Simulation summary

| Formula | Symmetry | System | Theory | Largest eigenvalue of κ_lat (r2SCAN, phonon BTE, T = 1000 K) [W/mK] | Mean κ_lat at 1000 K with no phonon–isotope scattering (r2SCAN phonon BTE) [W/mK] | r2SCAN BTE 4ph share of heat-carrying phonon scattering at T = 1000 K [%] | Mean free path above which phonons carry half of the heat at 1000 K (Boltzmann transport, r²SCAN) [nm] | Phononic thermal conductivity κ_ph parallel to the crystallographic a axis at 1000 K from the BTE at the r2SCAN level [W/mK] | Phonon thermal conductivity along b at 1000 K from r²SCAN Boltzmann transport calculations [W/mK] |
|---|---|---|---|---|---|---|---|---|---|
| Zn₂GeSiN₄ | P2₁ | temperature: 1000 | r2SCAN meta-GGA | 12.66 | 11.45 | 11.2 | 112.8 | 10.38 | 12.66 |